Calculated properties

Boltzmann equation in r2SCAN gives Ga2OY4 (Cmce, No. 64) (temperature: 300) a ⟨Γ/ω⟩ (phonon BTE, r2SCAN, 300 K) of 26.06 %.

Boltzmann equation in r2SCAN gives Ag4HgI6 (Cc, No. 9) a ⟨Γ/ω⟩ (phonon BTE, r2SCAN, 300 K) of 26.32 %.